Simulation summary

formula & space group & functional & remark & ΔE$_f$ [eV per atom] \\
\hline
ZrNbCN & I4$_1$md & PET-OMat-S (machine-learned potential) & - & -1.09 \\
Ti$_2$AlC MAX phase & - & r²SCAN & - & -0.83 \\
AuPd$_2$CuSn$_2$ intermetallic & P$\bar{3}$m1 & PBEsol & - & -0.28 \\
Na2HgI4 & P-42m & PET-OMat-S+D3(BJ) (machine-learned potential) & doubtful: it relaxed to a cell whose proportions differ from the given one's by over 8% & -1.05 \\